Computed values

[PBEsol+DMFT] hexagonal Sn2FeHf6 in P-62m, no. 189: long-time d-shell moment in the paramagnet (maximum over sites) = 0.214 μB, max. instantaneous d moment = 1.743 μB, QP mass enhancement = 1.071
[PBEsol+DMFT] L10 PtCo in P4/mmm, no. 123, Be substituting for Co (Be_{Co}), sublattice concentration 1/16: long-time d-shell moment in the paramagnet (maximum over sites) = 1.399 μB, max. instantaneous d moment = 1.826 μB
[PBEsol+DMFT] Ta3Cr in P4/mmm, (110) surface, 4.5 Å film: long-time d-shell moment in the paramagnet (maximum over sites) = 0.589 μB, max. instantaneous d moment = 2.084 μB, QP mass enhancement = 1.184
[PBEsol+DMFT] Cr3Si-type AlNb3, Pt substituting for Al (Pt_{Al}), x_Pt = 25%: long-time d-shell moment in the paramagnet (maximum over sites) = 0.130 μB, max. instantaneous d moment = 1.745 μB
[PBEsol+DMFT] Fe5CoPd2Ni2 in P4/mmm: long-time d-shell moment in the paramagnet (maximum over sites) = 2.595 μB, max. instantaneous d moment = 2.792 μB
[PBEsol+DMFT] Rh4NiZnIn2 in P4/mmm: long-time d-shell moment in the paramagnet (maximum over sites) = 0.774 μB, max. instantaneous d moment = 1.151 μB
[PBEsol+DMFT] monoclinic Pd3Co3FeMn in C2/m, no. 12: long-time d-shell moment in the paramagnet (maximum over sites) = 3.680 μB, max. instantaneous d moment = 3.805 μB
[PBEsol+DMFT] triclinic Mo2TlO2Cl7 in P-1, no. 2: long-time d-shell moment in the paramagnet (maximum over sites) = 0.919 μB, max. instantaneous d moment = 1.736 μB
[PBEsol+DMFT] rhombohedral Fe3CrTa2 in R-3m, no. 166, Mn substituting for Cr (Mn_{Cr}), sublattice concentration 1/4: long-time d-shell moment in the paramagnet (maximum over sites) = 0.515 μB, max. instantaneous d moment = 2.079 μB
[PBEsol+DMFT] cubic AuCr2Se4 in Fd-3m, no. 227, P substituting for Se (P_{Se}), x_P = 12.5%: long-time d-shell moment in the paramagnet (maximum over sites) = 3.088 μB, max. instantaneous d moment = 3.339 μB
[PBEsol+DMFT] rhombohedral AgRuF6 in R-3, no. 148, neutral Ru monovacancy (V_{Ru}), supercell size: 32 atoms: long-time d-shell moment in the paramagnet (maximum over sites) = 2.690 μB, max. instantaneous d moment = 2.896 μB
[PBEsol+DMFT] orthorhombic Mn2CaNAs in Cmcm, no. 63: long-time d-shell moment in the paramagnet (maximum over sites) = 4.347 μB, max. instantaneous d moment = 4.422 μB